First-principles data

[r2SCAN+rVV10//rev-vdW-DF2] reaction Ti(N(CH3)2)3(Cp)* → Ti(cyclo[CCHCHCHCH])(N(CH3)2)3* + H* on N/Ti-terminated TiN(100) (remark: this method puts whole depositions too far uphill): energy change of the surface reaction, each species adsorbed on its own = -1.11 eV
[r2SCAN+rVV10//rev-vdW-DF2] reaction between adsorbed CH and one oxygen adatom giving adsorbed OH and a carbon adatom on the (111) face of nickel (remark: not checked against measurements): energy change of the surface reaction, each species adsorbed on its own = 0.46 eV
[rev-vdW-DF2 on r2SCAN+rVV10 geometries] amorphous SrTiO3 network, reaction Ti-O + H2O → Ti-OH + H-O of one molecule with one Ti-O bond, lowest found in a search over such bonds (remark: the same calculation in r2SCAN+rVV10 missed its lab check on reaction energies; a learned potential made the glass; the search is unsure in glasses with a metal; the attacked bond doesn't fully break): ΔrE relative to the infinitely separated molecule and glass, negative if exoergic = -1.15 eV
[HSE06-D3(BJ)//r2SCAN+rVV10] amorphous Al2O3 film surface with an areal OH density of 7.2/nm², reaction [C3H7O]* + MoO2Cl2 → Cl* + [C3H7O]MoO2Cl at a full inhibitor layer of isopropanol (bound by iPrOH + OH* → C3H7O* + H2O; 3.6 per nm²), 1.11 nm² cell (remark: not checked against measurements; one patch of a glass that a learned potential made; the slab has a lower form): net reaction energy with reactants and products at infinite separation = 0.19 eV
[rev-vdW-DF2//r2SCAN+rVV10] monoclinic ZrO2(-111), hydroxylated (4.5 bridging OH per nm²), reaction Ru(chd)(CO)3 → RuC9H8O3* (in which its C bonds to the surface's O; Ru(chd)(CO)3 = tricarbonyl(1,3-cyclohexadiene)ruthenium), 1.33 nm² cell (remark: not checked against measurements): reaction energy to the adsorbed products, relative to the separated reactants = -0.19 eV
[r2SCAN+rVV10//rev-vdW-DF2] bond-breaking step that turns adsorbed CH3CNHCH2 into adsorbed CH3CNCH2 plus hydrogen adatom on Ni/Si-terminated NiSi(111) (remark: not checked against measurements): energy change of the surface reaction, each species adsorbed on its own = -0.49 eV
[ωB97M-V//r2SCAN+rVV10] amorphous HfO2 film surface with an areal OH density of 6.7/nm², reaction O-H* + Hf(MeCp)2Me2 → O-Hf(MeCp)Me2* + MeCpH (Hf(MeCp)2Me2 = dimethylbis(methylcyclopentadienyl)hafnium) at a full inhibitor layer of aniline (bound by aniline + OH* → C6H6N* + H2O; 4.2 per nm²), less one molecule per cell,, 1.19 nm² cell (remark: not checked against measurements; a surface atom is drawn up, over an unknown barrier; one patch of a glass that a learned potential made): reaction energy to the adsorbed products, relative to the separated reactants = 1.49 eV, net reaction energy with reactants and products at infinite separation = 0.95 eV
[optB88-vdW//rev-vdW-DF2] bond-breaking step that turns adsorbed CHCHCH into adsorbed CHCHC plus hydrogen adatom on Hf/N-terminated HfN(100) (remark: not checked against measurements; the program warned about an electronic state): energy change of the surface reaction, each species adsorbed on its own = 0.69 eV
[r2SCAN+rVV10] Mo(110) with a terrace I coverage of 3.6 nm⁻², etch step *MoI3 + *I → MoI4(g) (the Mo is an adatom, and takes I from the terrace), 1.12 nm² cell (remark: not checked against measurements): reaction energy excluding product desorption = -0.05 eV
[rev-vdW-DF2] the reaction HCHO* → HCO* + H* on Si-terminated C49-TiSi2(021) (axes a < c < b) (remark: not checked against measurements; the surface itself rearranges): energy change of the surface reaction, each species adsorbed on its own = 0.42 eV
[r2SCAN+rVV10//rev-vdW-DF2] W(C2H5)F2(ads) → W(C2H5)F(ads) + F(ads) on the W(110) surface (remark: this method puts whole depositions too far uphill): energy change of the surface reaction, each species adsorbed on its own = -0.07 eV
[optB88-vdW//rev-vdW-DF2] reaction Ru(C6H6)(chd)* + O* → Ru(chd)* + cyclo[CH(O)CHCHCHCHCH]* on Ru(10-15), chd: 1,3-cyclohexadiene (remark: this method puts whole depositions too far uphill): energy change of the surface reaction, each species adsorbed on its own = -0.67 eV